DFT results

According to r2SCAN+rVV10, a full inhibitor layer of hexafluoroacetylacetone (enol) (bound by Hhfac → C5HO2F6* + ½ H2) on bare W(110) (1.48 nm² cell, 2.0 molecules per nm²) has a mean d_O-W at the adsorbate-surface interface of 2.13 Å, a mean d_C-W at the adsorbate-surface interface of 2.33 Å, a mean d_F-W at the adsorbate-surface interface of 2.45 Å, a Bader charge of the largest adsorbed moiety of a molecule, averaged over the molecules of -2.18 e and a supercell dipole moment change from the uninhibited surface, positive when the positive end points to the vacuum of -0.23 e Å.